PW6B95-D3(BJ)//ωB97X-D3(BJ) run on gas-phase ligand exchange between SiH3N(CH3)2 and Ga(CH3)3 to give SiH2(CH3)(N(CH3)2) and GaH(CH3)2 (remark: not checked against measurements) finished: H(products) − H(reactants) at 298 K = -14.0 kJ mol⁻¹